Computed values

Task: estimate the rev-vdW-DF2 result for the OBO adsorbate on Ru(0001).
Answer: shortest adsorbate-to-substrate O–Ru bond distance 2.14 angstrom, shortest adsorbate-to-substrate B–Ru bond distance 2.46 angstrom and d_O–B of the adsorbed species 1.29 angstrom

Task: estimate the rev-vdW-DF2 result for SiBrI$_3$ adsorbed on the Si-terminated TaSi$_2$(10$\bar{1}$2) surface (remark: this method missed its lab check; some starts fell apart, so it may be short-lived).
Answer: adsorption energy (negative values indicate binding) -0.77 eV and formation energy ΔE$_f$ with respect to gaseous HBr, SiH$_4$, HI and H$_2$ -3.50 eV

Q: What does ωB97M-V//ωB97X-D3(BJ) give for the gas-phase dissociative electron attachment e⁻ + InMe(NCO) → In(NCO)⁻ + CH3 (remark: not checked against measurements)?
A: The thermochemical onset at 0 K is 0.05 eV.

Task: estimate the rev-vdW-DF2 result for an ordered monolayer of the alkene C10H20 (Si-H* + R-CH=CH2 → Si-CH2CH2R*, R = octyl) on Si(111), with one H on each top Si atom (5.21 molecules per nm², 2 per cell) (remark: this kind of calculation missed its lab check; such changes were mostly too negative).
Answer: work function shift relative to the uncoated surface, from the vacuum potential step in the absence of band bending -0.89 eV

Task: estimate the DD-PBE0 result for a hole-induced peroxide defect (self-trapped holes, net charge +2) in amorphous In-Ga-Zn oxide of atomic ratio In:Ga:Zn = 4:2:3 (on atoms within a few Å of an O site at the VBM, initially bonded to Zn (1.93 Å), Zn (2.02 Å) and In (2.06 Å), E$_F$ at the CBM, relative to the defect-free film) (remark: a learned potential made the glass; not checked against measurements, and a related check on crystals missed; one site in one model).
Answer: E$_f$ (q = +2) 3.62 eV

Task: estimate the r2SCAN+rVV10 result for MoO2Cl2 adsorbed on a full inhibitor layer of (dimethylamino)trimethylsilane (bound by SiMe3(NMe2) → SiC5H14N* + ½ H2; 2.0 per nm²) on clean W(110) (in-plane cell area 1.48 nm²).
Answer: minimum interatomic distance between O of the adsorbed molecule and W of the substrate surface 1.94 angstrom, elevation of the precursor's Mo above the highest non-hydrogen atom of the undisturbed layer -0.9 angstrom and net molecular charge in the adsorbed state (Bader partitioning) -1.14 e

Task: estimate the r2SCAN+rVV10 result for Mg+Ti co-substituted GaN in the zinc blende structure (cation site fractions: Mg 4.17%, Ti 4.17%) (0 GPa, Ga$_{44}$Mg$_2$Ti$_2$N$_{48}$ quasirandom supercell, single configuration).
Answer: effective number of nearest neighbors of Ga 4.0, mean bond length around Ga 1.945 angstrom, effective number of nearest neighbors of Ti 4.0, mean bond length around Ti 1.923 angstrom, effective number of nearest neighbors of Mg 4.0 and mean bond length around Mg 2.033 angstrom

Task: estimate the r2SCAN-D4//ωB97X-D3(BJ) result for the dissociation of an isolated CoHCl$_2$ molecule into CoHCl and Cl⁻ upon capture of a free electron (remark: not checked against measurements).
Answer: thermochemical onset at 0 K -0.29 eV

Q: What does r2SCAN on HSE06 geometries give for P on Si's site in Si2N2O (Cmc21) (charge 0, spin 1/2, about C1 symmetry, nucleus: Si with 1 O at 1.65 Å and 3 N at 1.72 to 1.73 Å, 3.02 Å from the atom with the most spin) (remark: this charge is never the stable one)?
A: The net unpaired spin inside the atomic Voronoi polyhedron is 0.004 electrons.

Task: estimate the r2SCAN+rVV10 result for one Ar atom in non-crystalline Al$_2$SiO$_5$ (site of lowest insertion energy in one supercell, nearest atom of the unperturbed glass 2.56 Å from its center, tightest contact Ar–O 2.73 Å, thermal motion neglected) (remark: a learned potential made the glass).
Answer: Bader topological charge of Ar -0.01 e, Δr$_{max}$ of the host atoms 0.17 angstrom and energy cost of deforming the glass 0.11 eV

Task: estimate the PBEsol on r2SCAN geometries result for vacancy-mediated migration of Ag in Ir (#225) (substitutional on the Ir site, paired with V_Ir) (remark: not checked against measurements).
Answer: migration energy for three-dimensional diffusion 2.70 eV, maximum saddle-point energy of the dopant-moving jumps, with the lowest dopant–vacancy pair as zero 1.18 eV and E$_b$(solute–vacancy), with E$_b$ > 0 for attraction 0.19 eV

Task: estimate the rev-vdW-DF2 result for SiHI$_2$* dissociation to SiI$_2$* + H* over Si-terminated TiSi(210) (lattice constants b < c < a) (remark: this method missed its lab check; a bond is so stretched that an adsorbate may be little more than its pieces; the barrier may be far too high, as the path may not begin at the reactant's lowest pose).
Answer: transition-state energy relative to the adsorbed reactant 0.58 eV

Task: estimate the transition-state theory on HSE06-D3(BJ)//r2SCAN+rVV10 result for tricarbonyl(trimethylenemethane)ruthenium adsorbed on a-TiO$_2$ (4.1 OH/nm²) (in-plane cell area 1.46 nm²) (remark: not checked against measurements; one patch of a glass that a learned potential made).
Answer: Arrhenius activation energy of molecular desorption at 250 °C 0.92 eV, decadic logarithm of the molecular desorption rate constant in s⁻¹ at 150 °C 6.3, decadic logarithm of the molecular desorption rate constant in s⁻¹ at 250 °C 8.4, decadic logarithm of the molecular desorption rate constant in s⁻¹ at 350 °C 9.8 and decadic logarithm of the molecular desorption rate constant in s⁻¹ at 450 °C 10.8

Q: What does PBEsol give for Ca-doped polar orthorhombic Hf$_{0.5}$Zr$_{0.5}$O$_2$ (Pca2₁) with Ca on 6.25% of cation sites and charge-compensating vacancies on 3.12% of O sites ((111) film, -2% biaxial strain, Hf$_{15}$Zr$_{15}$Ca$_2$O$_{62}$ SQS cell, single domain, axis 1 = long axis, axis 3 ∥ P (fluorite reference)) (remark: not checked against measurements)?
A: The e$_{33}$ is -1.67 C m⁻², the e$_{31}$ is -0.52 C m⁻², the e$_{32}$ is -1.81 C m⁻², the e$_{15}$ is -0.13 C m⁻² and the e$_{24}$ is 0.66 C m⁻².

Q: What does transition-state theory on optB88-vdW//r2SCAN+rVV10 give for the reaction O-H* + WCl5 → O-WCl4* + HCl at a full inhibitor layer of acetic acid (bound by AcOH + OH* → C2H3O2* + H2O; 3.4 per nm²) on a-SiO$_2$ (4.1 OH/nm²) (surface cell area 1.45 nm², p = 10 Pa) (remark: not checked against measurements; one patch of a glass that a learned potential made; the slab has a lower form; with estimated vibrations)?
A: The log10 of the net turnover frequency in s⁻¹ at 250 °C, neglecting competing reactions is -12.9, the log10 of the net turnover frequency in s⁻¹ at 400 °C, neglecting competing reactions is -10.1 and the log10 of the net turnover frequency in s⁻¹ at 550 °C, neglecting competing reactions is -8.2.

Q: What does HSE06+D3(BJ) give for an O vacancy near the interface of an amorphous HfO$_2$ layer on a MoS$_2$ monolayer (5.2 Å from interface 1 in a-HfO$_2$, coordinated by 4 Hf) (remark: one site in one model; one charge is only metastable; this method missed its lab check)?
A: The vertical level above valence band of monolayer MoS2 (charge 0 to +1) is 1.51 eV, the E$_{rel}$ (q: 0 → +1, after the vertical transition) is 1.07 eV and the total mass-weighted displacement, +1/0 is 5.3 amu^½ Å.

Q: What does optB88-vdW//rev-vdW-DF2 give for the elementary step MoO$_2$I$_2$* + Zn* → MoO$_2$I* + ZnI* on Mo(110) (remark: the same calculation in rev-vdW-DF2 missed its lab check; the barrier may be too low, as DFT didn't follow the whole path)?
A: The E$_{act}$ vs. separately adsorbed reactants is 1.03 eV.

Q: What does ωB97X-D3(BJ) give for gaseous ZnEt(NHtBu)⁻ (doublet, anion of: (tert-butylamido)(ethyl)zinc) (remark: the ion is at best metastable)?
A: The zinc–carbon distance (centre to ligand) is 2.028 angstrom, the Zn–N interatomic distance is 1.918 angstrom and the C-Zn-N bond angle is 132 degrees.

Task: estimate the r2SCAN+rVV10 result for the etch step CH3Cl(g) → CH3 (on 1 O) + Cl (on 1 Ti) (CH3Cl breaking its C-Cl bond) on bare tetragonal SrTiO3(001), TiO2-ended (1.21 nm² cell).
Answer: chlorine-carbon distance in the transition-state geometry, for the bond that breaks 2.34 angstrom and lower bound on the magnitude of the transition-state imaginary frequency 521 cm^-1

Q: What does scalar-relativistic r2SCAN give for an isolated pair of neutral P and Pd atoms (lowest electronic state found, the interaction energy over the bare nuclei's repulsion) (remark: not checked against measurements)?
A: The Coulomb screening factor for atoms 1.2 Å apart is 0.00431, the Coulomb screening factor for atoms 1.3 Å apart is 0.00276, the Coulomb screening factor for atoms 1.4 Å apart is 0.00168, the Coulomb screening factor for atoms 1.5 Å apart is 0.000921, the Coulomb screening factor for atoms 1.6 Å apart is 0.000384 and the Coulomb screening factor for atoms 1.8 Å apart is -0.000246.

Q: What does r²SCAN give for a freestanding 0.74-nm-diameter nanowire oriented along the [100] direction of PtSi (#62) (16 atoms per unit cell, composition Pt$_8$Si$_8$) (remark: partly reconstructed from the ideal cut)?
A: The smearing-broadened DOS(E$_F$) for an in-gap Fermi level is 0.116 states/(eV atom).

Task: estimate the PBE0-D3(BJ)//ωB97X-D3(BJ) result for the gas-phase dissociative ionization e⁻ + Ge(OH)(hfac) → Ge(hfac)⁺ + OH + 2 e⁻ (hfac: hexafluoroacetylacetonato) (remark: not checked against measurements).
Answer: thermochemical onset at 0 K 10.79 eV

Q: What does B2GP-PLYP-D3(BJ)//ωB97X-D3(BJ) give for the gas-phase dissociative ionization e⁻ + Ti(GeH3)Cl3 → Ti(GeH3)Cl2 + Cl⁺ + 2 e⁻ (remark: not checked against measurements)?
A: The thermochemical onset at 0 K is 17.30 eV.

Task: estimate the optB88-vdW//rev-vdW-DF2 result for the elementary step NCH$_2$CH$_2$N* → NCH$_2$CHN* + H* at the Al/Ni-terminated (110) surface of NiAl (remark: not checked against measurements).
Answer: ΔE$_r$ (each adsorbed species calculated separately) 0.43 eV

Q: What does ωB97M-V/SMD//B3LYP-D4 give for the aqueous cleavage of the Si-H bond of SiH-H on an edge of a ten-atom cage cut from silicon and capped with H, as on a (100) face (a cluster model of silicon) by OH⁻ (3 further explicit waters, etchant at 1 mol/L, associative path) (remark: this method missed its lab check; the change with temperature is unreliable)?
A: The largest free energy barrier at 80 °C measured from the reactants or any preceding minimum is 75.8 kJ/mol and the base-10 logarithm of the per-bond Eyring rate in s⁻¹ at 80 °C and an etchant concentration of 1 mol L⁻¹ is 1.7.

Task: estimate the r2SCAN + T-matrix and Boltzmann transport result for Fe in an interstitial position in monoclinic HfO$_2$ (#14) (q = +3, S = 3/2, without phonon–carrier scattering, orientational average) (remark: this method missed its lab check on dopants that give free carriers; the defect's scattering is probably a little low; leaves out scattering by the defect's spin or reorientation; the host's anharmonic force constants fit less well than usual).
Answer: threshold defect concentration (10% decrease in lattice thermal conductivity κ$_{lat}$, 300 K) 3.5e+19 cm⁻³ and threshold defect concentration (50% decrease in lattice thermal conductivity κ$_{lat}$, 300 K) 5.5e+20 cm⁻³

Task: estimate the CCSD(T)//ωB97X-D3(BJ) result for the gas-phase dissociative ionization e⁻ + Ti(OEt) → Ti + OEt⁺ (rearranged) + 2 e⁻ (remark: not checked against measurements; a ground state's spin is unsure).
Answer: thermochemical onset at 0 K 10.21 eV

Task: estimate the r²SCAN result for the fcc Al Σ29(423)/[11$\bar{2}$] symmetric tilt boundary (remark: not checked against measurements).
Answer: ideal work of separation referenced to relaxed pristine surfaces 1.47 J m⁻² and perfect-crystal cleavage energy for the planes of the boundary 2.13 J m⁻²

Q: What does HSE06 on r2SCAN geometries give for an O atom (of a hydroxyl; neighbours Ga at 1.92 Å (which has 5 O), Zn at 2.01 Å (4 O), In at 2.50 Å (5 O); H at 0.971 Å; 0.97 Å from the defect) at interstitial H (charge -1; as a hydroxyl; nearest metals Zn at 2.4 Å, Ga at 2.4 Å, Ga at 2.5 Å, In at 2.7 Å and Zn at 2.7 Å) in amorphous InGaZnO$_4$ quenched at 270 K/ps (remark: such values missed their lab check; a learned potential made the glass; the structure isn't a minimum in HSE06; it may ionize in a larger cell; metals trap two of the electrons, and in HSE06 such forms are almost never as stable as charge +1)?
A: The ¹⁷O QCC (C_Q) is 6.93 MHz and the quadrupolar asymmetry is 0.71.

Q: What does r2SCAN-D4//PBE0-D3(BJ) give for the gas-phase reaction SMe2 → SMe + Me (remark: not checked against measurements)?
A: The bond dissociation energy at 298 K (as an enthalpy) is 281.5 kJ/mol.

Q: What does scalar-relativistic CCSD(T) give for an isolated pair of neutral O and Ne atoms (lowest electronic state found, spin-unrestricted) (remark: unlike r2SCAN's)?
A: The net number of unpaired spins at a separation of 0.2 Å is 0.00 and the net number of unpaired spins at a separation of 0.45 Å is 2.

Task: estimate the ωB97M-V/SMD//B3LYP-D4 result for the aqueous cleavage of the Si-O bond of Si(CH3)2(OSi(CH3)3)-OSi(CH3)3 by OH⁻ (3 further explicit waters, etchant at 1 mol/L, associative path) (remark: this method missed its lab check; in ωB97M-V/SMD it lies below a neighboring minimum, so is no barrier from that side).
Answer: ΔG$_{TS1}$ relative to the sum of the isolated reactants (Si–O bond making, T = 25 °C) 79.5 kJ/mol